Calculated properties

r2SCAN+rVV10 gives a 2-atom Ag nanocluster on the (101) face of α-cristobalite SiO2 carrying 2.4 Me3SiO groups/nm² and 2.4 OH groups/nm² (lowest-energy flat-lying configuration) (remark: may include a change of the surface itself; an atom lies within the surface; the flat form isn't level) a smallest Ag-Ag separation within the cluster of 2.54 Å, a d_min to surface H of 2.27 Å, a total Bader charge of the cluster of 0.10 e, a μ_spin(cluster), Hirshfeld of 0.0 Bohr magnetons and an adhesion energy relative to the free cluster frozen in its supported geometry (positive = bound) of 1.08 eV. r2SCAN+rVV10 gives a 6-atom Ag cluster on bare rutile TiO2(110) (lowest heaped or upright form) (remark: depends on the slab's thickness) a smallest Ag-Ag separation within the cluster of 2.66 Å, a d_min to surface O of 2.19 Å, a total Bader charge of the cluster of 1.41 e, a μ_spin(cluster), Hirshfeld of 0.0 Bohr magnetons and an adhesion energy relative to the free cluster frozen in its supported geometry (positive = bound) of 4.39 eV.